Simulation summary

Calculations on Ba2Mg2Au2Si3Ge (C2) with DFT (LDA) (remark: doubtful: it includes the strain energy of another functional's geometry) yield an energy of mixing from BaMgAuSi2 and BaMgAuGe2 in the I-4m2 structure of -1.148 meV/atom.